Calculated properties

Q: What does r²SCAN+U ΔSCF, scaled to measurement give for Lu2ZrO5 (Cmcm)?
A: The position of the lowest-energy 4f-5d absorption band of trivalent cerium is 3.06 eV.

Task: estimate the r²SCAN+U ΔSCF, scaled to measurement result for Ca4MgAl2Si3O14 (P1) (site: Ca1).
Answer: position of the lowest-energy 4f-5d absorption band of trivalent cerium 3.46 eV and Ce³⁺ 5d → 4f emission band position 3.13 eV

Task: estimate the r²SCAN+U ΔSCF, scaled to measurement result for Ca2AlF7 (Pnma).
Answer: position of the lowest-energy 4f-5d absorption band of trivalent cerium 4.44 eV and Ce³⁺ 5d → 4f emission band position 4.28 eV

Q: What does r²SCAN+U ΔSCF, scaled to measurement give for KCaI3 (Cmcm)?
A: The position of the lowest-energy 4f-5d absorption band of trivalent cerium is 3.13 eV and the Ce³⁺ 5d → 4f emission band position is 3.03 eV.